DFT results

Ba2NNb5O8 [P4/mmm] by r2SCAN → average volume per atom 13.4 Å3/atom
intermetallic IrBe3 [Pm-3n] by r2SCAN → average volume per atom 9.9 Å3/atom
barium copper antimonide BaCu2Sb2 [I4/mmm] by r2SCAN+rVV10 → average volume per atom 23.8 Å3/atom
B3O6Y [P63/m] by r2SCAN → average volume per atom 15.3 Å3/atom
sodium tin bromide NaSnBr3 [P31c] by r2SCAN+rVV10 → average volume per atom 31.7 Å3/atom
Ge2HBr·2H2O [Cm] by r2SCAN+rVV10 → average volume per atom 14.0 Å3/atom
intermetallic BaMg3Cd2 [P6/mmm] by r2SCAN → average volume per atom 27.6 Å3/atom
Rb2Ti6O13 [C2/m] by r2SCAN → average volume per atom 15.5 Å3/atom
titanium rhenium carbide TiReC2 [P63/mmc] by r2SCAN → average volume per atom 9.9 Å3/atom
C3K2N3NaS3 [R3c] by r2SCAN → average volume per atom 22.5 Å3/atom
GeSe4Sn2Sr [Cmmm] by r2SCAN+rVV10 → average volume per atom 26.7 Å3/atom
H3NaSSe [Cc] by rev-vdW-DF2 → average volume per atom 18.4 Å3/atom